Simulation summary

bare monoclinic HfO2(-111), Cl atom (bonded to Hf of the surface) of the adsorbed product of the step HfCl4 → HfCl3* + Cl*, coverage 0.76 per nm²
functional: HSE06 ΔSCF on r2SCAN+rVV10 geometries
remark: not checked against measurements; the product may have lower forms
core-level Cl 2p3/2 binding-energy shift (relative to Cl bonded to Hf in gaseous HfCl4): -3.58 eV

clean (0001) surface of ruthenium, Cl atom (bonded to 3 Ru of the surface) of reacted HfCp2Cl2 (split into C10H10ClHf (on Ru) and Cl (on Ru)), coverage 0.99 × 10¹⁴ cm⁻²
functional: RPBE ΔSCF on r2SCAN+rVV10 geometries
remark: not checked against measurements; other products may be lower
core-level Cl 2p3/2 binding-energy shift (relative to Cl bonded to Hf in gaseous HfCp2Cl2, after adding the adsorbate-free surface's work function): -0.25 eV

bare (0001) surface of α-Al$_2$O$_3$, Cl atom (bonded to B, and to Al of the surface; one of 2 alike) of intact adsorbed BCl3, coverage 0.73 × 10¹⁴ cm⁻²
functional: HSE06 ΔSCF on r2SCAN+rVV10 geometries
remark: not checked against measurements; at best metastable, as a reacted form is lower; a bond of the surface opens
core-level Cl 2p3/2 binding-energy shift (relative to Cl bonded to B in gaseous BCl3): -1.30 eV

OH-terminated α-cristobalite SiO$_2$(101) bearing 4.9 single Si–OH groups per square nanometer, Cl atom (bonded to Al; one of 5 alike) of intact adsorbed Al2Cl6, coverage 0.61 × 10¹⁴ cm⁻²
functional: r2SCAN ΔSCF on r2SCAN+rVV10 geometries
remark: not checked against measurements; partly dissociated, with a bond stretched by over 18%; at best metastable, as a reacted form is lower
core-level Cl 2p3/2 binding-energy shift (relative to Cl bonded to Al in gaseous Al2Cl6): -0.93 eV
initial-state part of the Cl 2p3/2 shift (relative to Cl bonded to Al in gaseous Al2Cl6): -0.37 eV
final-state (screening) part of the Cl 2p3/2 shift (relative to Cl bonded to Al in gaseous Al2Cl6): -0.56 eV

clean (111) surface of iridium, Cl atom (in Cl3Si; bonded to Si; one of 2 alike) of reacted SiCl4 (split into Cl3Si (on Ir) and Cl (on Ir)), coverage 0.98 × 10¹⁴ cm⁻²
functional: RPBE ΔSCF on r2SCAN+rVV10 geometries
remark: not checked against measurements; other products may be lower
core-level Cl 2p3/2 binding-energy shift (relative to Cl bonded to Si in gaseous SiCl4, after adding the adsorbate-free surface's work function): -2.35 eV